DFT results

Compound & Space group & Theory & Remark & Highest-frequency Γ mode without LO–TO splitting [cm⁻¹] \\
\hline
PdSeS & P2$_{1}$/c & r²SCAN+rVV10 & without LO-TO splitting & 445 \\
CuPdCo & P3m1 & MACE-MPA-0 (machine-learned potential) & without LO-TO splitting & 237 \\